We ran HSEsol on the (10-10) surface of H4NF (P63mc) (3.8 Å film) and found that its electron affinity χ is 0.70 eV.
We ran LDA on the (100) face of ZnO (P42/mnm, no. 136) (t_film = 8.3 Å) and found that its electron affinity χ is 4.44 eV. Measurements on ZnO (wurtzite, P63mc) find an electron affinity of 4.35 eV.
We ran PBE+D3(BJ) on a 2D sheet of CdCl2 (R-3m, no. 166) (1 monolayer) and found that its electron affinity χ is 4.03 eV.
When the (11-20) face of Al2AsSb (P3m1, no. 156) (t_film = 8.4 Å) is calculated with HSE06, the electron affinity χ is 3.56 eV.
We ran r2SCAN on the (11-20) face of InGa2Al2As5 (R3m, no. 160) (t_film = 8.2 Å) and found that its electron affinity χ is 3.95 eV.
We ran LDA on the (0001) face of α-Ga2O3 (R-3c, no. 167) (t_film = 6.8 Å) and found that its electron affinity χ is 4.64 eV. Measurements on Ga2O3 (C2/m) find an electron affinity of 4 eV.
When the (010) surface of TiSiO4 (Cmmm) (15.6 Å film) is calculated with PBE, the electron affinity χ is 6.55 eV.
When the (11-20) face of Ge2Si (P3m1, no. 156) (H-passivated thin film, t = 4.0 Å) is calculated with PBEsol, the electron affinity χ is 2.88 eV.
When a (100) thin film of SnO2 (thickness ≈ 11 Å) is calculated with r2SCAN, the electron affinity χ is 6.42 eV.
When a (11-20) film of SrCd2Sb2 (about 9 Å thick, with P for the outermost Sb) is calculated with r2SCAN, the electron affinity χ is 2.85 eV.
When the (11-20) face of Al2NP (R3m, no. 160) (t_film = 5.2 Å) is calculated with PW91, the electron affinity χ is 4.28 eV.
When a 2D sheet of WMoSe2Te2 (Cm, no. 8) (1 monolayer) is calculated with rev-vdW-DF2, the electron affinity χ is 3.84 eV.
When the (10-10) face of MgTe (P63mc, no. 186) (t_film = 11.8 Å) is calculated with LAK, the electron affinity χ is 3.26 eV.
We ran PBE0@PBE on a 2D sheet of 1T-HfS2 (P-3m1, no. 164) (1 monolayer) and found that its electron affinity χ is 4.38 eV.
We ran PBE0@PBE on a 2D sheet of Ge2AsP and found that its electron affinity χ is 3.33 eV.
We ran HSE06 on neutral V_{Mo} (next to 6 Se) in a sheet of Mo4Se7S (36 atoms/cell) (remark: doubtful) and found that its electron affinity χ is 4.79 eV.